Within DFT-r2SCAN, GaAl2Ge3 (space group P2/m) is found to have a magnetic moment per atom of 0.00 μB per atom.
Within DFT-r2SCAN, BaZr(AsO4)2 (space group C2/m) is found to have a magnetic moment per atom of 0.00 μB per atom.
Within DFT-r2SCAN, LaCuGe3 (space group I4mm) is found to have a magnetic moment per atom of 0.00 μB per atom.
Li5S2Cl (space group R3m) was studied in DFT-r2SCAN, where its magnetic moment per atom equals 0.00 μB per atom.
Within r2SCAN+rVV10, RbAuC4 (space group P6/mmm) is found to have a magnetic moment per atom of 0.00 μB per atom.
Within DFT-r2SCAN, CsOsO3N (space group C2/m) is found to have a magnetic moment per atom of 0.00 μB per atom.
TcIrB4 (space group P2_1/m) was studied in r2SCAN+rVV10, where its magnetic moment per atom equals 0.00 μB per atom.
Hf3S4 (space group Pm-3m) was studied in DFT-r2SCAN, where its magnetic moment per atom equals 0.00 μB per atom.